Calculated properties

[DFT-PBEsol] BiSbTe (Pnma, #62), neutral antimony monovacancy (VSb), supercell size: 24 atoms, reference: pure elements: formation energy = 1.08 eV